zinc-blende InP (F-43m), N on P's site next to Si on In's site, charge +1, C3v symmetry, local vibrational mode: the highest of 6, mainly a stretch of Si-N / r²SCAN / mode kinetic energy fraction on the defect N 0.70 / mode kinetic energy fraction on the defect Si 0.29 / angle between ⟨111⟩ and the displacement of the defect N atom 0 °